First-principles data

Ga7N2As3Sb2 (R3m) by r2SCAN+rVV10 → N(E) within ~0.4 eV of E$_{F}$ 0.122 states/eV per atom
monoclinic Al$_{12}$MoNb$_{2}$ (#8), under uniaxial strain of +1% in the [010] direction by DFT-PBEsol → N(E) within ~0.4 eV of E$_{F}$ 0.458 states/eV per atom, E(ε) − E(0) 0.880 meV per atom, uniaxial stress (tension positive) 1.843 GPa
monoclinic HfPt$_{2}$S$_{8}$Ta (#10) by r2SCAN+D3(BJ) → N(E) within ~0.4 eV of E$_{F}$ 0.373 states/eV per atom
tetragonal Cu$_{12}$FeIn$_{3}$ (#123), under uniaxial strain of +3% in the [100] direction by DFT-HSE06 (remark: doubtful: the run may have ended in a false, metastable or unconverged electronic or spin state) → N(E) within ~0.4 eV of E$_{F}$ 0.259 states/eV per atom, spin polarization P close to the Fermi level -15.30 %, max. atomic spin moment m$_{s}$ 3.059 Bohr magnetons
trigonal C$_{6}$CrSi$_{4}$W (#156) by r2SCAN+SOC → N(E) within ~0.4 eV of E$_{F}$ 0.191 states/eV per atom, max. atomic spin moment m$_{s}$ 2.190 Bohr magnetons, maximum absolute m$_{orb}$ over all atomic sites 0.014 Bohr magnetons
Ti3VSiC2 (Cmcm) by vdW-DF3-opt2 → N(E) within ~0.4 eV of E$_{F}$ 0.458 states/eV per atom
tetragonal Bi$_{8}$NiRh$_{2}$Zn (#139) by OFR2 → N(E) within ~0.4 eV of E$_{F}$ 0.379 states/eV per atom
trigonal Nb$_{4}$S$_{7}$Te (#156), +3.38% shear deformation between [11$\bar{2}$0] and [0001] by rev-vdW-DF2 → N(E) within ~0.4 eV of E$_{F}$ 0.537 states/eV per atom, E(ε) − E(0) 1.156 meV per atom, σ$_{shear}$ 0.543 GPa
tetragonal AlMnNi$_{5}$ (#123) by WC (remark: not the ground state) → N(E) within ~0.4 eV of E$_{F}$ 1.034 states/eV per atom, max. atomic spin moment m$_{s}$ 2.612 Bohr magnetons
tetragonal Cu$_{3}$NiTi$_{12}$ (#139) by AM05 → N(E) within ~0.4 eV of E$_{F}$ 1.101 states/eV per atom
trigonal C$_{8}$Nb$_{3}$Si$_{5}$ (#156), at 3 gigapascals by optPBE-vdW → N(E) within ~0.4 eV of E$_{F}$ 0.366 states/eV per atom
trigonal Al$_{3}$C$_{2}$NTi$_{9}$ (#164), under biaxial strain of -1.2% in the (10$\bar{1}$0) plane by rMS-RPBEl → N(E) within ~0.4 eV of E$_{F}$ 0.744 states/eV per atom